Calculations on aluminum trifluoride (AlF3) (Cmmm) with r²SCAN yield an electron mass (along b) of 0.57 m_e, an electron mass (along c) of 0.60 m_e and an electron mass (along a) of 0.61 m_e.
Calculations on BaCaAuZn (Amm2) with r²SCAN yield a mean Bader charge (Ba) of 1.09 e, a mean Bader charge (Ca) of 1.32 e, a mean Bader charge (Au) of -1.66 e and a mean Bader charge (Zn) of -0.75 e.
Calculations on ZrNiPtZn (F-43m) with r²SCAN yield a mean Bader charge (Zr) of 1.74 e, a mean Bader charge (Ni) of -0.44 e, a mean Bader charge (Pt) of -1.55 e and a mean Bader charge (Zn) of 0.26 e.
Calculations on BaAuInAl2 (I4mm) with r²SCAN yield a colour CIELAB (L*) of 80, a colour CIELAB (a*) of 2, a colour CIELAB (b*) of 4 and a colour CIELAB (C*) of 4.
Calculations on Zr6ZnTe2 (P-62m) with r²SCAN yield a wavelength (dip in reflectance) of 460 nm and a reflectance (dip in reflectance) of 47 %.
Calculations on aluminium (Al) (I4/mmm) with r²SCAN yield an energy of formation of 0.09 eV/atom.
Calculations on CuAgGa4 (P4/mmm) with r²SCAN yield a colour CIELAB (L*) of 90, a colour CIELAB (a*) of -2, a colour CIELAB (b*) of -3 and a colour CIELAB (C*) of 3.
With r2SCAN+rVV10, we obtain for C13H12ClCuN9S (Cmc21) a calculated band gap of 1.37 eV.
Calculations on Zr2Pd3Al (P63/mmc) with r²SCAN yield a unscreened plasma energy of free electrons of 3.29 eV, a least unscreened plasma energy over polarisations of 2.79 eV, a lowest plasmon of 14.66 eV, a plasmonic quality −ε1/ε2 at 633 nm of 0.19, a sunlight absorbed by an opaque piece of 37 % and a daylight through a 10 nm film of 22 %.
With HSE06, we obtain for C8H8Cl2CuNO2 (P-1) a calculated least direct gap of 2.88 eV and a calculated band gap with spin-orbit coupling of 2.87 eV.
With r²SCAN, we obtain for Ti3Mo13 (Amm2) (remark: metallic, and in good metals electrons carry most of the heat) a bulk over shear modulus of 2.30, a longitudinal sound speed of 6.39 km/s, a transverse sound speed of 3.35 km/s, a mean sound speed of 3.75 km/s, a Debye temperature of 447 K and a minimum lattice thermal conductivity of 1.2 W/(m K).
Calculations on Cs2PbICl3 (I4mm) with r2SCAN+rVV10 shifted to the HSE06 gap yield an onset of direct absorption at 1 per μm of 3.26 eV, a calculated onset above band gap of 0.01 eV, an onset of direct absorption at 10 per μm of 4.29 eV, a direct absorption at 589 nm of 0.00 per μm and an efficiency of an ideal solar cell 0.5 μm thick by direct absorption of 2.5 %.
Calculations on BaAlSi (P-6m2) with r²SCAN yield a reflectance (450 nm) of 34 %, a reflectance (550 nm) of 36 %, a reflectance (633 nm) of 37 % and a reflectance (650 nm) of 36 %.
With r²SCAN, we obtain for tantalum diarsenide (TaAs2) (C2/m) an electrons per atom (filled shells, Ta 5d) of 4.0, a band centre from the Fermi level (filled shells, Ta 5d) of -2.91 eV, an electrons per atom (filled shells, As 4s) of 1.6, a band centre from the Fermi level (filled shells, As 4s) of -11.22 eV, an electrons per atom (filled shells, As 4p) of 3.5 and a band centre from the Fermi level (filled shells, As 4p) of -3.55 eV.
With r2SCAN+U, we obtain for CrHfTaO6 (P42nm) a sizes of spin moments (with spin-orbit coupling, Cr) of 2.45 μB.
With r2SCAN shifted to the HSE06 gap, we obtain for Rb3K2TlF6 (C2/m) an onset of direct absorption at 1 per μm of 5.45 eV, a calculated onset above band gap of 0.00 eV, an onset of direct absorption at 10 per μm of 5.46 eV, a direct absorption at 589 nm of 0.00 per μm and an efficiency of an ideal solar cell 0.5 μm thick by direct absorption of 0.0 %.